Computed values

Q: What does DFT-PBE give for SiO2 (space group P6222) (+2% biaxial strain in the (0001) plane, other dimensions held)?
A: The E(ε) − E(0) is 9.164 meV atom⁻¹ and the average in-plane stress (σ_xx + σ_yy)/2 (tensile > 0) is 5.426 GPa.

Q: What does DFT-PBEsol give for Sn2Hf2S7Se (space group Cm) (under biaxial strain of -1% in the (001) plane)?
A: The E(ε) − E(0) is 1.593 meV atom⁻¹ and the average in-plane stress (σ_xx + σ_yy)/2 (tensile > 0) is -1.034 GPa.

Task: estimate the PET-OMat-S (machine-learned potential) result for rock-salt EuS (space group Fm-3m) (+0.8% uniaxial strain along [111]).
Answer: E(ε) − E(0) 0.333 meV atom⁻¹ and σ_uniaxial (tensile > 0) 0.543 GPa

Q: What does DFT-PBE give for SnSi4C5 (space group I-4m2) (+1.5% (100) biaxial strain, out-of-plane dimension fixed)?
A: The E(ε) − E(0) is 7.724 meV atom⁻¹ and the average in-plane stress (σ_xx + σ_yy)/2 (tensile > 0) is 7.042 GPa.

Q: What does PET-OMat-S (machine-learned potential) give for TaAlSr2O6 (space group P4/mmm) (under biaxial strain of +1.5% in the (110) plane)?
A: The E(ε) − E(0) is 5.491 meV atom⁻¹ and the average in-plane stress (σ_xx + σ_yy)/2 (tensile > 0) is 4.639 GPa.

Task: estimate the DFT (LDA) result for 3C-SiC (space group F-43m) (+1% (111) biaxial strain, out-of-plane dimension fixed).
Answer: E(ε) − E(0) 3.809 meV atom⁻¹ and average in-plane stress (σ_xx + σ_yy)/2 (tensile > 0) 5.991 GPa

Q: What does PET-MAD-S 1.6+D3(BJ) (machine-learned potential) give for beta-GaSe (under biaxial strain of +0.8% in the (0001) plane)?
A: The E(ε) − E(0) is 1.161 meV atom⁻¹ and the average in-plane stress (σ_xx + σ_yy)/2 (tensile > 0) is 0.935 GPa.

Task: estimate the DFT-PBEsol result for SnGe2SeTe2 (space group P3m1) (+1.5% (0001) biaxial strain, out-of-plane dimension fixed).
Answer: E(ε) − E(0) 4.171 meV atom⁻¹ and average in-plane stress (σ_xx + σ_yy)/2 (tensile > 0) 1.735 GPa

Q: What does DFT-PBE give for Mg3ZnO4 (space group Pm-3m) (-4.5% uniaxial strain along [111], other dimensions held)?
A: The E(ε) − E(0) is 21.18 meV atom⁻¹ and the σ_uniaxial (tensile > 0) is -15.36 GPa.

Task: estimate the DFT-r2SCAN result for Li2AsPS6 (space group Cm) (under biaxial strain of +2% in the (100) plane).
Answer: E(ε) − E(0) 1.524 meV atom⁻¹ and average in-plane stress (σ_xx + σ_yy)/2 (tensile > 0) 0.615 GPa

Task: estimate the MACE-MPA-0 (machine-learned potential) result for Pd2Co5Ni (space group P3m1) (under biaxial strain of +3% in the (0001) plane).
Answer: E(ε) − E(0) 23.04 meV atom⁻¹ and average in-plane stress (σ_xx + σ_yy)/2 (tensile > 0) 9.285 GPa

Task: estimate the Stillinger-Weber (force field) result for Cd5S4Se (space group Imm2) (uniaxial strain ε = +1.2% along [001]).
Answer: E(ε) − E(0) 0.900 meV atom⁻¹ and σ_uniaxial (tensile > 0) 0.975 GPa

Task: estimate the MACE-MPA-0 (machine-learned potential) result for Nb2TaN3 (space group Amm2) (uniaxial strain ε = +4.5% along [010]).
Answer: E(ε) − E(0) 32.83 meV atom⁻¹ and σ_uniaxial (tensile > 0) 20.75 GPa

Q: What does DFT-PBEsol give for HfO2 (space group P42/nmc) (under biaxial strain of +2% in the (001) plane)?
A: The E(ε) − E(0) is 16.03 meV atom⁻¹ and the average in-plane stress (σ_xx + σ_yy)/2 (tensile > 0) is 11.41 GPa.

Q: What does DFT-PBEsol give for cubic MoZnSr2O6 (under biaxial strain of +2.25% in the (110) plane)?
A: The E(ε) − E(0) is 9.183 meV atom⁻¹ and the average in-plane stress (σ_xx + σ_yy)/2 (tensile > 0) is 5.334 GPa.

Task: estimate the rev-vdW-DF2 result for Hg2SSe (space group P3m1) (uniaxial [0001] strain of +1.5%, laterally clamped).
Answer: E(ε) − E(0) 1.518 meV atom⁻¹ and σ_uniaxial (tensile > 0) 1.135 GPa

Q: What does PET-OMat-S (machine-learned potential) give for Ag4Zr3Ge2 (space group P-62m) (under biaxial strain of -2% in the (0001) plane)?
A: The E(ε) − E(0) is 4.984 meV atom⁻¹ and the average in-plane stress (σ_xx + σ_yy)/2 (tensile > 0) is -2.203 GPa.

Task: estimate the rigid-ion Morse (force field) result for Ti2NiCoO6 (space group R3) (uniaxial strain ε = +1.5% along [0001]).
Answer: E(ε) − E(0) 1.764 meV atom⁻¹ and σ_uniaxial (tensile > 0) 3.564 GPa

Task: estimate the GFN1-xTB (tight binding) result for NiCo2Si6 (space group I4/mmm) (+2% (001) biaxial strain, out-of-plane dimension fixed).
Answer: E(ε) − E(0) 10.24 meV atom⁻¹ and average in-plane stress (σ_xx + σ_yy)/2 (tensile > 0) 5.260 GPa

Q: What does PET-OMat-S (machine-learned potential) give for TaNbCN (space group Pmm2) (+2% uniaxial strain along [010])?
A: The E(ε) − E(0) is 9.194 meV atom⁻¹ and the σ_uniaxial (tensile > 0) is 12.82 GPa.

Q: What does DFT-PBE give for vacancy-ordered double perovskite Cs2TeCl6 (uniaxial strain ε = -0.8% along [110])?
A: The E(ε) − E(0) is 0.304 meV atom⁻¹ and the σ_uniaxial (tensile > 0) is -0.102 GPa.

Task: estimate the SevenNet-0 (machine-learned potential) result for NbTiSr2O6 (space group P4/mmm) (+1.5% (001) biaxial strain, out-of-plane dimension fixed).
Answer: E(ε) − E(0) 6.741 meV atom⁻¹ and average in-plane stress (σ_xx + σ_yy)/2 (tensile > 0) 5.315 GPa

Task: estimate the CHGNet 0.3.0 (machine-learned potential) result for Nb2O5 (space group Pmmn) (uniaxial strain ε = +1% along [001]).
Answer: E(ε) − E(0) 0.325 meV atom⁻¹ and σ_uniaxial (tensile > 0) 0.724 GPa

Q: What does DFT-PBE give for Sn2GeSeTe2 (space group P-3m1) (under biaxial strain of +0.8% in the (0001) plane) (remark: doubtful)?
A: The E(ε) − E(0) is 0.459 meV atom⁻¹.

Task: estimate the DFT-PBEsol result for Co2P (space group Pnma) (-2.25% uniaxial strain along [001], other dimensions held).
Answer: E(ε) − E(0) 7.881 meV atom⁻¹ and σ_uniaxial (tensile > 0) -11.16 GPa

Q: What does DFT-PBEsol give for NbZrHf2O8 (space group Pmm2) (uniaxial strain ε = +1% along [100])?
A: The E(ε) − E(0) is 0.824 meV atom⁻¹ and the σ_uniaxial (tensile > 0) is 2.659 GPa.

Q: What does PET-OMAD-S (machine-learned potential) give for ZrTi3Si8 (space group C222) (+0.5% biaxial strain in the (001) plane)?
A: The E(ε) − E(0) is 0.761 meV atom⁻¹ and the average in-plane stress (σ_xx + σ_yy)/2 (tensile > 0) is 1.661 GPa.

Task: estimate the GFN1-xTB (tight binding) result for AlIn4P5 (space group R3m) (uniaxial strain ε = +1% along [0001]).
Answer: E(ε) − E(0) 0.740 meV atom⁻¹ and σ_uniaxial (tensile > 0) 0.933 GPa

Q: What does SevenNet-l3i5+D3(BJ) (machine-learned potential) give for YCs2AsSe (space group P-6m2) (under biaxial strain of -1% in the (0001) plane)?
A: The E(ε) − E(0) is 2.107 meV atom⁻¹ and the average in-plane stress (σ_xx + σ_yy)/2 (tensile > 0) is -0.782 GPa.

Q: What does DFT-PBEsol give for BiSbSTe2 (space group Pm) (+2.25% biaxial strain in the (001) plane)?
A: The E(ε) − E(0) is 5.796 meV atom⁻¹ and the average in-plane stress (σ_xx + σ_yy)/2 (tensile > 0) is 1.301 GPa.

Task: estimate the Stillinger-Weber (force field) result for Cd2Zn2S3Se (space group P3m1) (+1.5% biaxial strain in the (0001) plane, other dimensions held).
Answer: E(ε) − E(0) 5.585 meV atom⁻¹ and average in-plane stress (σ_xx + σ_yy)/2 (tensile > 0) 2.558 GPa

Task: estimate the GFN1-xTB (tight binding) result for CuAgCl2 (space group P3m1) (under biaxial strain of +1.2% in the (0001) plane).
Answer: E(ε) − E(0) 1.052 meV atom⁻¹ and average in-plane stress (σ_xx + σ_yy)/2 (tensile > 0) 0.599 GPa